Computed values

revPBE predicts that the (10-10) face of dihafnium sulfide (Hf2S) (space group #194) (11.7 Å slab) has a work function Φ of 3.82 eV.
DFT (PBEsol) predicts that the (10-11) surface of trigonal Te (space group P3121) (9.5 Å film) has a work function Φ of 4.52 eV. In experiments on Te (P3121), the work function is 4.7 eV (contact potential).